First-principles data

According to WC, Ta5Cr3 (P4/mmm) has a density of states within about 0.2 eV of the Fermi energy of 1.149 states/eV per atom.
According to BEEF-vdW, tetragonal Zn₂Au₃Nb (P4/mmm, No. 123) has a density of states within about 0.2 eV of the Fermi energy of 0.428 states/eV per atom.